{"formula": "RbGeVBr6", "sg": "P312", "xc": "HSE06", "calculated direct band gap [eV]": 1.67}
{"formula": "CuPtAsO6", "sg": "C2/c", "xc": "r2SCAN+U", "ωp [eV]": 1.17, "rms electron group velocity at EF [×10⁵ m/s]": 1.39, "ρλ [×10⁻¹⁶ Ω m²]": 53.9, "ωp,min [eV]": 1.01, "ωp,max [eV]": 1.36, "resistivity–mean free path product along the best axis [×10⁻¹⁶ Ω m²]": 42.9}
{"formula": "CsHg2MnBr8", "sg": "P-1", "xc": "r2SCAN+U+rVV10", "E above hull [meV/atom]": 46, "D_calc [g/cm3]": 5.44, "E_form (SOC) [eV per atom]": -0.909}
{"formula": "CsYCuBr6", "sg": "P1", "xc": "r2SCAN+rVV10", "shortest Cu–Br bond length [Å]": 2.44, "shortest Y–Br bond length [Å]": 2.68, "shortest Cs–Br bond length [Å]": 3.64}
{"formula": "BaZnGaAl2", "sg": "I4mm", "xc": "r²SCAN", "occupation n_4p per Ga atom": 2.7, "gallium 4p band centre (filled states only, Fermi level at zero) [eV]": -2.51, "occupation n_3p per Al atom": 2.5, "aluminum 3p band centre (filled states only, Fermi level at zero) [eV]": -2.91}
{"formula": "Zr3CoIr2ZnAl2", "sg": "Amm2", "xc": "r²SCAN", "total magnetic moment per atom [μ_B/atom]": 0.00}
{"formula": "ScNi4Ir", "sg": "F-43m", "xc": "r²SCAN", "logarithmic volume derivative of the magnetic moment": 1.33, "incompressibility K [GPa]": 204}
{"formula": "RaGdCuSe3", "sg": "Cmcm", "xc": "r2SCAN+rVV10", "atomic volume [A^3/atom]": 26.7}
{"formula": "Cu2IBr", "sg": "I-42d", "xc": "r2SCAN+rVV10", "shortest Cu–Br bond length [Å]": 2.46, "shortest Cu–I bond length [Å]": 2.57}
{"formula": "SrYAgS3", "sg": "Pnma", "xc": "r²SCAN", "average Bader volume of Ag [Å3]": 18.9, "average Bader volume of Sr [Å3]": 19.2, "average Bader volume of Y [Å3]": 14.5, "average Bader volume of S [Å3]": 28.8}
{"formula": "CaFeIrC2", "sg": "Cm", "case": "Ir-193 Moessbauer spectrometry", "xc": "r²SCAN", "δ(Ir) relative to metallic Ir [mm/s]": 0.66}
{"formula": "Ba2Pd4AuIn3", "sg": "P-4m2", "xc": "r²SCAN", "DOS at the Fermi level (SOC included) [per eV per atom]": 0.48}